Simulation summary

PBEsol run on Al₂Ga₂Sb₃P (P3m1), (0001) in-plane biaxial strain of -1.5% finished: out-of-plane strain ε_⊥ for the (0001) orientation = 0.724 %
PET-OMAD-S+D3(BJ) (machine-learned potential) run on Hg₂CdSeTe₂ (P3m1), +1.8% shear deformation between [11̄00] and [112̄0] finished: min. optical phonon freq. at Γ (imag. as negative) = 11.94 cm⁻¹
PBE run on PbSiO₃ (Pm3̄m) finished: min. optical phonon freq. at Γ (imag. as negative) = 142.7 cm⁻¹
SevenNet-0 (machine-learned potential) run on GaBSF₄ (F4̄3m) finished: volume = 13.4 Å³ per atom